Compound; Space group; Case; expt.; Theory; Formation energy [eV per atom]
Ir2 S3; Pbcn, no. 60; non-spin-polarized; Ir2 S3 (Pbcn): formation enthalpy = -234 kJ/mol; r²SCAN; -0.51
C1 Cd2 O6 Se1; P2₁/m, no. 11; -; -; r²SCAN; -1.27